First-principles data

BaFe2O4 (Ama2) by r²SCAN+U → volumetric mass density 4.56 g/cm³, decomposition energy (negative if stable) 6 meV per atom [experiment: BaFe2O4 (hexagonal, P63/mmc): density 4.78 g/cm³ (298 K, X-ray)]